With r2SCAN, we obtain for interstitial O near the SiO2/4H-SiC interfaces on both polar faces (model 3) (SiO2/4H-SiC interface 1 (Si face, (0001)), 5.6 Å into the 4H-SiC, bonded to 1 C and 2 Si for q = +2, to 4 Si for q = -2) (remark: one site in one model; its depth differs with its charge; the same calculation in HSE06 missed its lab check) an ε(+1/0) − E_VBM, 4H-SiC of 0.02 eV and an ε(0/-2) − E_VBM, 4H-SiC of 2.18 eV.